r2SCAN+rVV10 run on alpha-bismuth sesquioxide in No. 14, (11-1) surface plane finished: surface energy = 0.52 J/m²